First-principles data

Task: estimate the r2SCAN result for Ti4C3 [C2/m].
Answer: formation energy -0.83 eV per atom

Q: What does HSE06+SOC give for electrons in InGaAs2 [I-42d]?
A: The Seebeck coefficient at 600 K (doping 1e+18 per cm³) is -211 μV/K and the Seebeck coefficient at 600 K (doping 1e+19 per cm³) is -77 μV/K.

Task: estimate the r2SCAN and r2SCAN+rVV10 result for Ba<sub>2</sub>BiAlS<sub>5</sub> [Cmc2<sub>1</sub>, no. 36].
Answer: highest polar longitudinal frequency 488 cm-1

Task: estimate the r2SCAN result for Sr<sub>4</sub>GaRuO<sub>8</sub> [Cmmm, no. 65].
Answer: energy above hull 0.0 meV/atom, cohesive energy 5.32 eV/atom and density 5.66 g/cm³

Q: What does r2SCAN+rVV10 give for BaSrMgS<sub>3</sub> [Pnma, no. 62] (at 300 kelvin)?
A: The cubic forces at classical thermal displacements percent of harmonic is 18, the four phonon percent of heat carrying phonons scattering is 6 and the tunnelling percent of conductivity is 8.

Q: What does r2SCAN+U give for ZnMn2SnO6 [R3] (at 600 K)?
A: The frequency below which heat is carried (50%) is 64 cm-1 and the frequency below which heat is carried (90%) is 159 cm-1.

Q: What does r2SCAN+rVV10 give for BiSbTe [Pnma, no. 62] (at 300 kelvin)?
A: The lattice thermal conductivity is 1.2 W/(m K), the isotopically pure lattice thermal conductivity is 1.2 W/(m K), the lattice thermal conductivity in 100 nm grains is 0.95 W/(m K), the lattice thermal diffusivity is 0.98 mm²/s, the isochoric heat capacity is 1.23 MJ/(m³ K) and the heat capacity weighted anharmonic linewidth percent of frequency is 2.4.

Q: What does HSE06+SOC give for conduction electrons in wurtzite-stannite Cu2ZnGeS4 [No. 31]?
A: The Seebeck coefficient at 900 K (doping 1e+18 per cm³) is -511 μV/K, the Seebeck coefficient at 900 K (doping 1e+19 per cm³) is -321 μV/K, the Seebeck coefficient at 900 K (doping 1e+20 per cm³) is -183 μV/K and the Seebeck coefficient at 900 K (doping 1e+21 per cm³) is -102 μV/K.